Simulation summary

- ZrTi3S4Se4, sheet: PBEsol ⟨dNN⟩ 2.462 Å, out-of-plane distance between the outermost atoms 3.015 Å, a-axis lattice constant 6.957 Å, mean interatomic distance between titanium and its 6 nearest neighbouring atoms 2.481 Å, mean interatomic distance between zirconium and its 6 nearest neighbouring atoms 2.580 Å
- As4GeS3Y8 (space group R-3m), neutral vacancy on the S sublattice, 32 atoms per supercell, pure elements as reference: LDA (remark: doubtful: it includes the strain energy of another functional's geometry) energy of formation 5.16 eV
- AlB2-type hafnium diboride (space group P6/mmm), Mo substituting for Hf, 1 of 8 replaced: PBEsol substitution energy E_sub 2.26 eV
- CsLaTe2 (space group R-3m), (11-20) surface, 14.1 Å film: PBEsol surface energy 0.44 J/m²
- GaIn3N5Sc (space group Imm2), (100) face, 3.4 Å thick film: HISS (remark: doubtful: the cells may differ in a second way, such as a distortion that only some of them made, so their differences needn't come from the stated change) electron affinity 3.25 eV
- CoMoP2 (space group P63/mmc), (10-10) surface, 14.2 Å film: HSE06 vacuum work function 5.09 eV
- Al12RhRu (space group Amm2), neutral Rh-on-Ru antisite defect, 56 atoms per supercell, pure elements as reference: HSE06 (remark: doubtful: it includes the strain energy of another functional's geometry) energy of formation 0.00 eV
- CdCs2GeO3S (space group P1): HSE06 cell volume per atom 22.9 Å³ per atom
- AlAs4Ga4Sb (space group R3m), (11-20) face, 6.1 Å thick film: HSE06 calculated energy gap 0.78 eV
- AlCu2InS2Se2 (space group C2), neutral vacancy on the Al sublattice, 32 atoms per supercell, pure elements as reference: LDA (remark: doubtful: it includes the strain energy of another functional's geometry) energy of formation 3.79 eV
- Ga3NP2 (space group Imm2), neutral vacancy on the Ga sublattice (next to 1 N), simulation box of 30 atoms: PBEsol (remark: doubtful: the moment doesn't fit the electron count, so bands are partly filled on this k-mesh) net spin magnetisation per cell 0.899 μB, largest local spin magnetic moment μ_spin 0.224 μB
- ScSiZr (space group P4/nmm), (100) face, 16.0 Å thick film: WC (remark: doubtful: it includes the strain energy of another functional's geometry) surface energy 1.77 J/m²
- Cd3SSe2 (space group P31m), Te substituting for Se (site 2 of 2), 1 of 12 replaced: PET-OMat-S (machine-learned potential) substitution energy E_sub 0.39 eV
- MgY4In3, (100) film, about 10 Å thick ({110} on the underlying cubic axes): PBEsol a-axis lattice constant 5.234 Å, b-axis lattice constant 14.93 Å, ⟨dNN⟩ 3.185 Å, out-of-plane distance between the outermost atoms 8.134 Å
- HfO7Sc2Si (space group Cm), neutral vacancy on the O sublattice (site 2 of 5), 44 atoms per supercell, pure elements as reference: r²SCAN energy of formation 6.85 eV
- Mo3InS3 (space group P63/m), (0001) surface, 6.6 Å film: r²SCAN ⟨dNN⟩ 2.525 Å, height difference between the highest and lowest nuclei in the film 4.493 Å, separation of the closest pair of atoms 2.423 Å
- KNa2O4V (space group I-42m), (100) face, 8.6 Å thick film: r2SCAN+rVV10 surface energy 0.71 J/m²
- Ag8CuIn3 (space group P3m1), neutral Ag-on-Cu antisite, 48-atom cell, from the pure elements: PET-OMat-S (machine-learned potential) energy of formation -0.31 eV
- BeHgTe4Zn2 (space group I-4), In substituting for Zn (site 2 of 2), 1 of 10 replaced: r2SCAN+D3(BJ)-ATM calculated largest gap near EF 1.387 eV, calculated HOMO-LUMO energy gap ΔEHL 0.000 eV
- ScAuGa (space group Pnma): AM05 density of states N(E) averaged over approximately EF ± 0.4 eV 0.565 states/eV per atom
- double perovskite La2MnNiO6 (space group P2_1/c), neutral O self-interstitial, simulation box of 40 atoms: AM05 net spin magnetisation per cell 20 μB, largest local spin magnetic moment μ_spin 2.711 μB
- O4TiV (space group C2/m), (001) face, 6.2 Å thick film: r²SCAN calculated energy gap 0.44 eV
- AlGaGeO5 (space group Cmc2_1): MACE-MPA-0+D3(BJ) (machine-learned potential) formation enthalpy -2.33 eV per atom
- Ba4O3 (space group P-43m), As substituting for O, 1 of 12 replaced: r2SCAN+D4 net spin magnetisation per cell 1 μB, largest local spin magnetic moment μ_spin 0.024 μB